crystal & symmetry & method & result \\
\hline
Sr2SnSe2S2 & P21/m & r2SCAN+rVV10 shifted to the HSE06 gap & refractive index n (λ → ∞) 2.34; optical dielectric constant 5.46; index of refraction at 589 nm 2.49; birefringence in the long-wavelength limit 0.141; birefringence Δn at 589 nm 0.148; energy at which direct absorption first reaches 1 per micrometre 2.44 eV \\
C10H8N12O2Zn2 & C2/c & r2SCAN+rVV10 shifted to the HSE06 gap & refractive index n (λ → ∞) 1.83; optical dielectric constant 3.36; index of refraction at 589 nm 1.89; birefringence in the long-wavelength limit 0.404; birefringence Δn at 589 nm 0.465; V-number 19 \\